Calculated properties

crystal, space group, system, functional, remark, result
Hf-doped wurtzite AlN with Hf on 6.25% of cation sites and charge-compensating vacancies on 2.08% of cation sites, -, "single-domain, fully relaxed Al44Hf3N48 supercell, one special quasi-random structure", r2SCAN meta-GGA, not checked against measurements, elastic constant C11 369 GPa; elastic constant C12 137 GPa; elastic constant C13 108 GPa; elastic constant C33 328 GPa; elastic constant C44 112 GPa
amorphous oxide of In and Zn in the atomic ratio 1:3, -, "O atom (bonded to 4 Zn; 3.29 Å from the defect) at an O vacancy holding two H (charge +2; as one H on metal and a hydroxyl; the missing O was bonded to 1 In and 3 Zn; nearest metals Zn at 1.9 Å, Zn at 1.9 Å, In at 2.4 Å, Zn at 2.5 Å and Zn at 3.0 Å)", LAK on r2SCAN geometries, such values missed their lab check; a learned potential made the glass, quadrupole coupling C_Q of ¹⁷O 0.75 MHz
clean (110) surface of molybdenum, -, "reaction HfCl4 → HfCl3* + Cl* at a full inhibitor layer of pyridine (bound by pyridine → C5H4N* + ½ H2; 4.6 per nm²), cell footprint 1.54 nm²", r2SCAN+rVV10, -, Bader charge of the reacting Mo atom at the transition state 0.34 e; Bader charge of the reacting Hf atom at the transition state 2.20 e; Bader charge of the reacting Cl atom at the transition state -0.65 e
Cu, "Fm-3m, no. 225", "shear plane (110), shear direction [1-10], remaining stresses zero", r2SCAN meta-GGA, -, true shear stress (at 15.8% shear strain) 2.44 GPa; true shear stress (at 17.5% shear strain) 2.31 GPa
Ag, Fm-3m, Cr on Ag's site, RPBE, the same calculation in PBEsol missed its lab check, isotropic principal value of the elastic dipole (positive if it expands the crystal) -0.7 eV
N(CH3)3/Rh(111), -, -, rev-vdW-DF2, -, zero-point energy change on adsorption 0.05 eV; net Bader charge on the adsorbate 0.15 e; work function change on adsorption (one adsorbate per 1.01 nm²) -1.22 eV; highest harmonic wavenumber of the adsorbate 2987 cm-1
the aqueous reaction H2O2 + Hf(OH)3(NH2) → NH3 + Hf(OH)3(OOH), -, "undissociated molecules at 1 mol/L in pure water, no explicit solvent", DLPNO-CCSD(T)/CBS//B3LYP-D4 plus ωB97M-V/SMD solvation, checked against only a few measurements, Gibbs energy of reaction at 25 °C -71.4 kJ/mol
bare TiN(100), -, "MoO2Cl2 adsorbed on a full inhibitor layer of pyridine (bound by pyridine → C5H4N* + ½ H2; 4.5 per nm²), less one molecule per cell,, 1.78 nm² cell", rev-vdW-DF2//r2SCAN+rVV10, "not checked against measurements; the adsorbed precursor is ionized, so this holds only at about one per cell", molecular adsorption energy (negative if bound) -1.00 eV
amorphous 1:3:2 indium-gallium-zinc oxide, -, "Ga atom (neighbours O at 1.83, 1.86, 1.87 and 1.89 Å; nearest metal Ga at 3.09 Å; 2.32 Å from the defect) at interstitial H (charge +1; as a hydroxyl; nearest metals Ga at 2.3 Å, Zn at 2.4 Å, Ga at 3.3 Å, Zn at 3.3 Å and Zn at 3.4 Å)", HSE06 on r2SCAN geometries, "such values missed their lab check; a learned potential made the glass; the sign means little, as η is near 1", quadrupole coupling C_Q of ⁷¹Ga -14.6 MHz; field-gradient asymmetry η 0.92
short-circuited thin-film capacitor of (001)-oriented P4mm PbTiO3 contacted by the SrO planes of two SrRuO3(001) electrodes, -, "thickness 21 cation planes, terminated by TiO2, SrRuO3 in the cubic perovskite structure strained to match the ferroelectric, abrupt junctions, single-domain state", PBEsol on r2SCAN+rVV10 geometries, "not checked against measurements; sensitive to spin; carriers spilled into the film in r2SCAN+rVV10, so barriers and fields reflect a pinned band edge, not the interface", out-of-plane electric field in the film (negative if it opposes the polarization) -3.6 MV/cm
gas-phase reaction Si(tBu)Cl3 → SiHCl3 + Me2C=CH2, -, -, PBE0-D3(BJ), not checked against measurements, reaction enthalpy at 298 K 136.4 kJ/mol; reaction entropy at 298 K and 1 bar 182 J/(mol K)
Ge in place of Zr at the 180° domain wall on (010) in polar orthorhombic (Pca21) ZrO2, -, "with the tetragonal pattern kept and the polar layers in register, charge 0, defect at (0, 0, 0) of the non-polar parent's cell, one defect per 54 Å² of wall, wall moving with oxygen staying in its cation tetrahedron", PBEsol on r2SCAN+rVV10 geometries, not checked against measurements, barrier for the same area of wall without the defect 0.098 eV
CH adsorbed on the silicon-terminated (112) face of tetragonal MoSi2 already carrying 7.3 silicon adatoms per square nanometer, -, 1.24 nm² of surface per periodic cell, RPBE//rev-vdW-DF2, the same calculation in rev-vdW-DF2 missed its lab check on clean surfaces; the surface itself rearranges; the search may have missed a lower arrangement of the layer, change in adsorption energy from the clean surface (positive if weaker) 0.36 eV
α-quartz SiO2, P3221, "S on O's site next to interstitial O, charge 0, atom: S with 1 O at 1.69 Å and 1 Si at 2.07 Å, part of the defect", PBEsol ΔSCF on r2SCAN geometries, "such values missed their lab check, which had only other elements", core-level S 2p binding-energy shift (relative to S on O's site at charge 0) 1.15 eV
two-atom system of uncharged H and Hg in free space, -, "lowest potential curve found, separated-atom asymptote set to zero", scalar-relativistic ωB97M-V, not checked against measurements, interaction energy (1.3 Å apart) 1.220 eV; interaction energy (1.4 Å apart) 0.299 eV; interaction energy (1.5 Å apart) -0.215 eV; interaction energy (1.6 Å apart) -0.467 eV
gas-phase dissociative ionization e⁻ + CH2C≡CH → CH2C⁺ + CH + 2 e⁻, -, parent molecule: propargyl radical, r2SCAN-D4//ωB97X-D3(BJ), not checked against measurements, thermochemical threshold energy at 0 K 18.36 eV